Computed values

bare (111)-oriented copper surface, surface Cu atom (bonded to 9 Cu, and to C of the adsorbate; level with the adsorbate-free surface's top heavy atom; one of 3 alike) beside intact adsorbed CN, coverage 1.14 × 10¹⁴ cm⁻²
functional: r2SCAN ΔSCF on r2SCAN+rVV10 geometries
remark: its lab check passed, but had no case like this
Cu 2p3/2 binding energy (referenced to the Fermi level, calibrated to one measured line): 932.79 eV
E_B(Cu 2p3/2) − E_B(substrate Cu 2p3/2): -0.01 eV
Cu 2p3/2 initial-state shift vs. the substrate line: -0.04 eV
Cu 2p3/2 final-state shift vs. the substrate line: 0.03 eV

clean Ge(001)-(2×1) apart from the reaction site, reaction SiCl2* → SiCl* + Cl* (decomposition of an adsorbed fragment; the group's Cl moves to a surface Ge atom that is bonded to its site) bridging neighbouring atoms of two dimers in one row (Ge and Ge), 2.56 nm² supercell
functional: r2SCAN+rVV10
remark: not checked against measurements
energy change of the reaction: 0.02 eV

HNEt2 adsorbed on α-cristobalite SiO2(101) with 4.9 single silanols per nm², coverage 0.61 per nm², intact
functional: ωB97M-V//r2SCAN+rVV10
remark: the same calculation in r2SCAN+rVV10 missed its lab check; at best metastable, as a reacted form is lower in r2SCAN+rVV10
E_slab+ads − E_slab − E_ads,free: -0.92 eV

reaction Mo((CH3)3CN)2N* → Mo((CH3)3CN)2* + N* on Mo/N-terminated β-Mo2N(001)
functional: optB88-vdW//rev-vdW-DF2
remark: the same calculation in rev-vdW-DF2 missed its lab check; the program warned about an electronic state
activation energy (E_a) relative to the adsorbed reactant state: 0.62 eV

InGaZnO₄ (amorphous, quench rate = 3 K/ps), O atom (bonded to 3 In and 1 Ga; 3.90 Å from the defect) at interstitial H (charge -1; as a hydroxyl; nearest metals Ga at 2.4 Å, In at 2.5 Å, In at 2.8 Å, In at 3.2 Å and Zn at 3.3 Å)
functional: r²SCAN
remark: such values missed their lab check; a learned potential made the glass; it may ionize in a larger cell; metals trap two of the electrons, and in HSE06 such forms are almost never as stable as charge +1; includes a lasting rearrangement of the glass
nuclear quadrupole coupling constant C_Q of ¹⁷O: 2.79 MHz
EFG asymmetry parameter η: 0.41

P21/c ZrO₂ with N substituting on 6.25% of anion sites, charge-balanced by O vacancies at 3.12% site concentration, no external stress, supercell composition Zr₃₂O₅₈N₄
functional: DFT-LDA
remark: not checked against measurements
calculated energy gap (counting any defect levels): 3.05 eV

fragmentation of gaseous BOI⁺ to BO⁺ and a neutral I atom
functional: ωB97M-V//ωB97X-D3(BJ)
remark: not checked against measurements
energy of dissociation at 0 K: 5.67 eV

free pair of neutral carbon and cobalt atoms, lowest-lying state found, unrestricted orbitals
functional: scalar-relativistic r2SCAN
net number of unpaired electrons at 0.8 Å: 1
net number of unpaired electrons at 0.9 Å: 1
net number of unpaired electrons at 1 Å: 1
net number of unpaired electrons at 1.1 Å: 1
net number of unpaired electrons at 1.2 Å: 1
net number of unpaired electrons at 1.3 Å: 1

an isolated pair of neutral Kr and Mo atoms, lowest electronic state found, classical scattering by the repulsive part of the potential, Kr striking Mo at rest, by laboratory energy
functional: scalar-relativistic r2SCAN
remark: not checked against measurements
nuclear stopping cross section at 187 eV: 458 eV Å²
nuclear stopping cross section at 562 eV: 852 eV Å²
nuclear stopping cross section at 1873 eV: 1500 eV Å²
nuclear stopping cross section at 5620 eV: 2350 eV Å²

HfZrO4 in P-1, H on O's site, an ordered alloy, on the 2i site with 1 Hf + 2 Zr + 1 O neighbours at a mean 2.20 Å
functional: DD-RSH-CAM
remark: the carriers may be the host's own; a further charge may be stable; this method missed its lab check
maximum stable charge state: 1 e

the reactant complex of the gas-phase reaction Ru(C2H5)Cp(CO) + Si(OH)(NH2)3 → RuH(OSi(NH2)3)(C2H5)Cp(CO), singlet; second reactant: a molecular model of a silanol on nitride; surface modeled: silicon nitride
functional: PBE0-D3(BJ)//ωB97X-D3(BJ)
remark: not checked against measurements
relative enthalpy ΔH at 298 K (isolated reactants taken as zero): -54.7 kJ/mol

gaseous Mo(allyl)(CO)2, name: (allyl)dicarbonylmolybdenum
functional: ωB97M-V//ωB97X-D3(BJ)
remark: a ground state's spin is unsure
Mo 4d character of the orbital vacated on vertical ionization: 72 %
O 2p character of the orbital vacated on vertical ionization: 12 %
C 2p character of the orbital vacated on vertical ionization: 12 %
hole-orbital RMS radius (vertical ionisation): 1.6 Å